Computed values

## Cr (space group Im-3m), (110) surface, 22.1 Å film
PBE results
remark: doubtful
density of states within about 0.2 eV of the Fermi energy: 0.809 states/eV per atom